First-principles data

| Formula | Space group | System | Method | Remark | Result | experiment |
|---|---|---|---|---|---|---|
| Zn$_{15}$CdAg$_5$Cu$_{15}$Mg$_4$ | R$\bar{3}$m, #166 | - | r2SCAN, from the optical spectrum | - | conduction-electron plasma energy 7.99 eV | - |
| cubic perovskite strontium metagermanate | - | - | DD-r2SCANH with spin-orbit coupling | - | DD-r2SCANH minimum direct gap minus fundamental gap 0.69 eV | - |
| strontium monoaluminate (SrAl$_2$O$_4$) | C2, #5 | - | r2SCAN+rVV10 | - | crystallographic density D$_x$ 3.58 g/cc; formation energy with respect to competing phases 15 meV/atom; E$_{coh}$ per atom 6.31 eV per atom | - |
| InHfScN | P6$_3$mc, #186 | - | PBEsol | - | V/N 17 Å3/atom | - |
| Al$_2$MgTe$_4$ | I4/m, #87 | - | HSE06+D3 | - | V/N 29 Å3/atom | - |
| InZn$_4$PS$_4$ | Cmc2$_1$, #36 | temperature: 300 | Boltzmann equation in PET-MAD, on a structure that the potential relaxed and DFT didn't | - | mean LTC at 300 K (phonon Boltzmann equation, machine-learned force field) 18.51 W/m-K; largest principal value of the lattice thermal conductivity tensor at 300 K (machine learning interatomic potential, phonon BTE) 19.93 W/m-K; min. principal κ$_L$ (300 K, BTE, MLIP) 16.60 W/m-K; max/min LTC anisotropy at 300 K (MLIP-BTE) 1.20; orientation-averaged phonon thermal conductivity at 300 K excluding phonon-isotope scattering (BTE with MLIP force constants) 19.17 W/m-K; mean frequency-normalised phonon linewidth at 300 K from MLIP-based Boltzmann transport 1.80 % | - |
| Zr$_6$TeS$_{17}$ | Pm, #6 | - | r2SCAN+rVV10 | - | shear modulus 24 GPa; Young's modulus 60 GPa | - |
| Hf3Au4Sn4 | I-42m | (112) surface | r²SCAN | may be polar | surface energy 1.4 J m-2 | - |
| ThOs4As10P2 | C2/m | - | PBEsol | - | net magnetization 0.0 μB/atom | - |
| (13$\bar{4}$0)-oriented WTe surface | P6$_3$/m, #176 | - | r2SCAN+rVV10 | - | surface energy 0.2 J m-2 | - |
| AuCl | F-43m | - | r2SCAN+rVV10 | - | enthalpy of formation 0.1 eV per atom | AuCl (I41/amd): formation enthalpy = -34.7 kJ/mol (298.15 K) |
| Hg2SO4 | P2/c | - | r2SCAN+rVV10 | - | enthalpy of formation -1.1 eV per atom | formation enthalpy = -741.99 kJ/mol (298 K) |
| Sc$_2$YO$_4$ | Cmcm, #63 | - | r2SCAN, for the best-conducting or the mean polarisation | - | interband onset energy (interband ε₂ = 1, best-conducting or average polarisation) 0.49 eV; lowest plasmon excitation energy (polarization-averaged or polarized along the best-conducting direction) 2.25 eV | - |
| Pd2Cu11Zn7 | Pmmm | (301) surface | r²SCAN | - | work function φ 4.6 eV | - |
| (01$\bar{1}$1)-oriented Sn$_2$SbAs$_3$ surface | P$\bar{3}$m1, #164 | - | r2SCAN+rVV10 | perhaps lowered by a distortion | surface energy 0.5 J m-2 | - |
| orthorhombic ZnSiN2 | Pna21 | temperature: 300, grain: 20 | r²SCAN | - | lattice thermal conductivity along the c axis at 300 K (BTE, r2SCAN) 62.85 W/m-K | - |